P21/c ZrO₂ co-doped with 12.5% Y and 6.25% Ge on the cation sublattice, charge-compensated by vacancies on 3.12% of O sites (fully relaxed Zr₂₆Y₄Ge₂O₆₂ supercell, one special quasi-random structure) was studied in DFT-LDA (remark: not checked against measurements), where its calculated band gap Eg (counting any defect levels) equals 3.4 eV.
a two-atom system of uncharged Kr and Nb in free space (screened-to-unscreened ratio of the internuclear potential, for the lowest state found) was studied in scalar-relativistic r2SCAN (remark: not checked against measurements), where its screening function Φ(R = 0.3 Å) equals 0.131, its screening function Φ(R = 0.35 Å) equals 0.102, its screening function Φ(R = 0.4 Å) equals 0.0813, its screening function Φ(R = 0.45 Å) equals 0.0668, its screening function Φ(R = 0.5 Å) equals 0.0534 and its screening function Φ(R = 0.6 Å) equals 0.0345.